Calculated properties

Crystal; Space group; Case; Method; Remark; Result
olivine MgNiSiO4; -; -; r²SCAN+U; -; "largest atomic moment 1.70 μB; magnetisation 0.00 T; lead of parallel spins over the best other order -1 meV per magnetic atom"
YInAl2O6; #31; -; r2SCAN; -; "shear modulus 120 GPa; Young's modulus 303 GPa"
Sr2Nb2O7; Fd-3m; -; PBEsol; -; magnetic moment 0.00 μB/atom
Bi6RhThO8(NO3)8; #8; (20-1) surface plane; r²SCAN+rVV10; perhaps lowered by a distortion; surface energy 0.37 J/m2